Computed values

When Ca₂F₂O₂ [P3̄m1] is calculated with r2SCAN+rVV10, the electron density-of-states effective mass is 1.14 mₑ, the minimum CB to CB+1 separation ΔE_min around the CBM is 0.90 eV, the minimum directional electron effective mass is 0.97 mₑ, the electron effective mass in the heaviest direction is 1.32 mₑ, the splitting between the spin-up and spin-down conduction band minima is 0.00 eV and the interband spacing to the next-higher band at the electron band edge is 1.05 eV.